rev-vdW-DF2//r2SCAN+rVV10 predicts that the AlN (0001) face bearing H2O on one in four first-layer Al atoms and OH on all the others, once it has adsorbed 1.0 HCl/nm² (1.00 nm² supercell) (remark: a rebuilt layer, which a real surface needn't reach; the polar slab has an unscreened field; the starting surface has a lower form) has a surface-modification-induced change in vacuum level relative to the electrostatic potential at the slab center of 0.76 eV.